First-principles data

## diamond cubic Sn, Te at a substitutional site, 1-in-32 replacement
r2SCAN results
remark: doubtful
DOS near E_F (about ±0.4 eV): 0.228 states/eV per atom

## trigonal Li2Ta2Se3S (P3m1), As incorporated on the Se sublattice (site 3 of 3), 1-in-12 replacement
PET-OMAD-S (machine-learned potential) results
substitutional energy: 0.9 eV

## rhombohedral KMg2Cd2As3 (R-3m), (11-20) face, 6.6-Å-thick slab
HSE06 results
EA: 3.5 eV

## monoclinic HfZr2S2TeSe3 (Cm)
optB88-vdW results
remark: doubtful: it includes the strain energy of another functional's geometry
excess enthalpy over a mechanical mixture of Cm HfZr2S2Se4 and Cm HfZr2S2Te4: 2.846 meV per atom